Calculated properties

gas-phase protolysis Ru(Me-amd)2(CO)2 + (CH3)3CNH2 → Ru((CH3)3CNH)(Me-amd)(CO)2 + HMe-amd, HMe-amd: N,N'-dimethylacetamidine, Me-amd: N,N'-dimethylacetamidinate; ωB97X-V; Ru-N distance (new bond in the first product) 1.93 Å; Ru-N Mayer bond order (new bond in the first product) 0.94; Hirshfeld charge on the Ru in the first product 0.42 e
the gas-phase reaction Ru(C2H5)Cp(CO)2 + SiH3NHSiH3 → Ru(N(SiH3)2)Cp(CO)2 + C2H6, second reactant: a molecular model of an imide bridge; surface modeled: silicon nitride; ωB97X-D3(BJ); Ru-N distance (new bond in the first product) 2.10 Å; Ru-N Mayer bond order (new bond in the first product) 0.65; Hirshfeld charge on the Ru in the first product 0.40 e; H-C distance (new bond in the second product) 1.10 Å; H-C Mayer bond order (new bond in the second product) 0.98